First-principles data

| crystal | symmetry | method | result | experiment |
|---|---|---|---|---|
| Mg3NiO4 | Cm | r2SCANh | computed least direct gap 3.26 eV; density 3.45 g/cm³; energy above competing phases 228 meV/atom | - |
| Ca5O(PO4)3 | P63/m | r2SCAN meta-GGA | volume 12.6 Å³ per atom | - |
| ZrTa2O7 | Pnna | r2SCAN meta-GGA | net magnetic moment 0.00 μB per atom | - |
| BaSn3 | P63/mmc | r2SCAN+rVV10 | formation energy -0.54 eV per atom | formation enthalpy = -189 kJ/mol, or -0.49 eV/atom (relative to gray tin) |